Calculated properties

| crystal | symmetry | case | functional | result |
|---|---|---|---|---|
| BiGeSbTe4 | No. 160 | - | rev-vdW-DF2 | electron effective mass m* 0.12 m_e |
| Ir2NiRuSi8 | No. 65 | - | r2SCAN | mean atomic volume 14.6 Å³ per atom |
| HfO4Sn | No. 65 | Cl_O center (next to 2 Hf and 1 Sn), site fraction 1/16 | PBE | energy of substitution 3.83 eV |
| AlGa4N5 | No. 82 | (100) slab, slab thickness = 7.1 Å | PBEsol | mean NN distance 1.867 Å; slab thickness between the outermost nuclei 6.547 Å; closest atom–atom distance 1.801 Å |